SiI2OC(CH3)(CHC(CH3)(O))/NiSi2(111) (Si-terminated); optB88-vdW//rev-vdW-DF2 (remark: the same calculation in rev-vdW-DF2 missed its lab check); ΔE_f (references: CH4(g), H2O(g), SiH4(g), HI(g), H2(g)) 0.86 eV